Calculated properties

formula, symmetry, case, method, remark, result
germanium interstitial in amorphous W2C, -, "largest-void insertion with ionic relaxation, mean of the per-site values", DFT-r2SCAN, a learned potential made the glass, q_Bader(Ge) at the energy minimum -0.31 e; Bader volume of Ge at its equilibrium site 14.6 Å^3; magnetic moment of Ge at rest 0 Bohr magnetons; nearest-neighbor distance of Ge in the relaxed structure 2.37 Å
"Ge(100)-(2×1) with every dimer capped by one OH and one H, the OH groups aligned on one side of the row", -, "surface Ge atom (bonded to H and 2 Ge, and to F of the adsorbate; 1.5 Å below the adsorbate-free surface's top heavy atom) beside reacted XeF2 (split into Xe (with no bond to the surface) and 2 × F (on Ge)), θ = 0.78 nm⁻²", r2SCAN on r2SCAN+rVV10 geometries, other products may be lower, "atoms-in-molecules (AIM) charge on Ge in the ground state 0.98 e; final-state Bader charge of Ge, including the core-hole charge 0.84 e"
substitutional Ge on the Zr site in amorphous Zr41Si11N48, -, unweighted average over sites, DFT-r2SCAN, a learned potential made the glass, net Bader charge of Ge 1.55 e; volume of the Bader basin of Ge 11.3 Å^3; magnetic moment of Ge 0 Bohr magnetons; separation of the germanium atom from its closest neighbor 1.89 Å
rutile germanium dioxide, No. 136, "vacancy-Ga pair (V_O–Ga_Ge), charge -1, atom: Ge with 5 O at 1.91 to 1.95 Å, 1.8 Å from the defect", DFT-r2SCAN, the vacancy's electrons may be shared out unevenly, QTAIM atomic charge of Ge in the ground state 1.97 e; shift in the QTAIM atomic charge of Ge from its value in the defect-free crystal -0.61 e
"(100)-oriented Si0.5Ge0.5 with a bare surface (tilted dimers, p(2×2) superstructure)", -, "surface Ge atom (bonded to 3 Si, and to In of the adsorbate; 0.3 Å below the adsorbate-free surface's top heavy atom) beside reacted InMe3 (split into CH3In (on Ge and Si), CH3 (on Ge) and CH3 (on Si)), θ = 0.82 nm⁻²", r2SCAN on r2SCAN+rVV10 geometries, one random arrangement of the alloy; other products may be lower, "atoms-in-molecules (AIM) charge on Ge in the ground state -0.40 e; final-state Bader charge of Ge, including the core-hole charge -0.91 e"
RhAl (rhodium aluminide), No. 221, "Ge diffusion by exchange with a vacancy, substitutional on the Al site, paired with V_Al", DFT-r2SCAN, -, Bader atomic charge of germanium in the transition-state configuration 0.38 e; local magnetic moment on Ge in the transition state 0 Bohr magnetons; relaxation volume ΔV_rel at the transition state 1.8 Å^3; minimum Ge-Rh distance at the transition state 2.53 Å; minimum Ge-Al distance at the transition state 2.99 Å
AuAl2 (purple plague), No. 225, Ge at the Al position, DFT-r2SCAN, -, Ge Bader charge 0.16 e; local magnetic moment on Ge 0 Bohr magnetons; relaxation volume 0.9 Å^3; d_min(Ge-Au) 2.62 Å; d_min(Ge-Al) 3.03 Å
WC (tungsten carbide), No. 187, diffusion of interstitial Ge, DFT-r2SCAN, -, "Q_Bader(Ge), lowest-energy state -0.17 e; local magnetic moment on Ge in the most stable configuration 0 Bohr magnetons; relaxation volume Ω_rel of the lowest-energy state 15.4 Å^3; shortest Ge–C interatomic distance in the most stable configuration 1.99 Å; shortest Ge–W interatomic distance in the most stable configuration 2.28 Å"
monoclinic zirconia, -, "Hf-Ge pair (Hf_Zr–Ge_Zr), charge -2, atom: Ge with 3 O at 1.94 to 2.03 Å, part of the defect", DFT-r2SCAN, -, QTAIM atomic charge of Ge in the ground state 1.42 e
WN (tungsten mononitride), No. 221, diffusion of interstitial Ge, DFT-r2SCAN, -, "Q_Bader(Ge), lowest-energy state 2.21 e; local magnetic moment on Ge in the most stable configuration 0 Bohr magnetons; relaxation volume Ω_rel of the lowest-energy state 11.0 Å^3; shortest Ge–N interatomic distance in the most stable configuration 1.95 Å"
NbN (niobium nitride), No. 187, "Ge diffusion by exchange with a vacancy, substitutional on the N site, paired with V_N", DFT-r2SCAN, a structure wasn't relaxed in its final electronic state, "Q_Bader(Ge), lowest-energy state -0.93 e; local magnetic moment on Ge in the most stable configuration 0 Bohr magnetons; relaxation volume Ω_rel of the lowest-energy state 13.5 Å^3; shortest Ge–Nb interatomic distance in the most stable configuration 2.36 Å; shortest Ge–N interatomic distance in the most stable configuration 2.93 Å"